DFT results

- LaSr, (11-20) thin film, thickness: approx. 12 Å: PBEsol DOS within ~0.2 eV of EF 1.916 states/eV per atom